{"formula": "W5Mo2Te14", "sg": "Ama2", "xc": "HSE06", "calculated Eg^dir [eV]": 1.48, "calculated electronic band gap Eg with SOC included [eV]": 1.14}